## tetragonal La₂Ir₃NiP₄ [P-4m2], neutral lanthanum vacancy defect (VLa), 40-atom cell
r2SCAN-L results
electronic density of states near the Fermi level (within about 0.4 eV): 0.531 states/eV per atom